Calculated properties

cubic Mo6PtRh in Pm-3, No. 200; SCAN+rVV10 (remark: doubtful); DOS within ~0.2 eV of EF 1.015 states/eV per atom
LaNi2Ga2 in I4/mmm, on the lattice of LaAg2Ga2; r2SCAN; DOS within ~0.2 eV of EF 0.759 states/eV per atom
AgCu in P63/mmc, on the lattice of SnCu; optB88-vdW; DOS within ~0.2 eV of EF 0.302 states/eV per atom; avg. Fermi velocity vF 8.424 10⁵ m/s
SnPb3C2Ge2 in Pmm2, -0.8% biaxial strain in the (001) plane; LDA; DOS within ~0.2 eV of EF 0.262 states/eV per atom
tetragonal YZr2Cu in P4mm, No. 99; PBEsol; DOS within ~0.2 eV of EF 1.012 states/eV per atom; avg. Fermi velocity vF 2.522 10⁵ m/s; Hill shear modulus 38.63 GPa; E_Hill 100.0 GPa; second-order elastic constant C11 136.1 GPa; second-order elastic constant C12 44.46 GPa
rhombohedral LuAuF6 in R-3, No. 148; WC (remark: doubtful: it relaxed to a cell whose proportions differ from the given one's by over 8%); DOS within ~0.2 eV of EF 1.086 states/eV per atom; second-order elastic constant C11 -8.06 GPa; second-order elastic constant C12 37.58 GPa; second-order elastic constant C13 19.47 GPa; second-order elastic constant C33 48.52 GPa; second-order elastic constant C44 -143.6 GPa
tetragonal RbF2 in I4/mmm, No. 139, +2% uniaxial strain parallel to [100]; HSE06; DOS within ~0.2 eV of EF 1.254 states/eV per atom; avg. Fermi velocity vF 1.404 10⁵ m/s
tetragonal Ti2MoNi in P4/mmm, No. 123; HSE06; DOS within ~0.2 eV of EF 0.649 states/eV per atom; avg. Fermi velocity vF 4.118 10⁵ m/s
tetragonal CdAg2VS4 in I-4, No. 82; OFR2; DOS within ~0.2 eV of EF 0.339 states/eV per atom; near-EF spin polarization 100 %; maximum site-projected spin moment 1.074 μ_B
tetragonal Y3AgGa2 in P4/mmm, No. 123; r2SCAN+D3(BJ); DOS within ~0.2 eV of EF 0.600 states/eV per atom
orthorhombic Ta4Au in Fmmm, No. 69, -3% biaxial strain parallel to (010); v2-sregTM; DOS within ~0.2 eV of EF 0.886 states/eV per atom
SrCuZn2In in Imm2; PBEsol; DOS within ~0.2 eV of EF 0.538 states/eV per atom; Hill shear modulus 21.55 GPa; E_Hill 57.70 GPa; Drude plasma energy ħω_p averaged over directions 6.180 eV; orientationally averaged ρλ figure of merit 10.30 10⁻¹⁶ Ω m²; Poisson's ratio (Voigt–Reuss–Hill average) 0.339